First-principles data

compound & space group & case & experiment & functional & remark & result \\
\hline
Ir$_{3}$Co$_{4}$Rh & P4mm & - & - & DFT (r2SCAN) & - & lattice parameter along the a axis 2.712 Å; unit-cell parameter c 13.75 Å; mass per unit volume 15.03 g/cc; average nearest-neighbour interatomic distance 2.539 Å; distance from iridium to the closest atom in its first coordination shell 2.594 Å; longest Ir–neighbour distance in the first coordination sphere 2.712 Å \\
As$_{4}$Te$_{3}$ & R-3m & -1.6% biaxial strain in the (0001) plane & - & DFT (r2SCAN) & - & cell volume per atom 26.7 Å³ per atom \\
Cs2GeClBr3 & Immm & -3% biaxial strain in the (001) plane & - & vdW-DF-C09 & - & harmonic average of the effective mass of holes over crystal directions 0.148 m₀ \\
Ta$_{5}$W$_{3}$ & Im-3m & - & - & DFT (LDA) & - & N(E) within ~0.2 eV of E$_{F}$ 0.936 states/eV per atom \\
uranium nitride chloride (UNCl) & P4/nmm & +1% uniaxial strain along [001] & - & hybrid DFT (HSE06) & - & net magnetization 0.67 μ_B/atom \\
arsenic (As) & Pm-3m & - & As (trigonal, R-3m): density 5.7 g/cm³ (298 K) & r2SCAN+D3(BJ) & - & mass per unit volume 6.315 g/cc; average nearest-neighbour interatomic distance 2.701 Å; lattice parameter along the a axis 2.701 Å; average first-shell bond length around the As site 2.701 Å \\
NbTiN & P4/nmm & - & - & AM05 & - & cell volume per atom 12.7 Å³ per atom \\
Ti2WMoCo8 & P3m1 & - & - & DFT (r2SCAN) & doubtful & net magnetization 0.89 μ_B/atom \\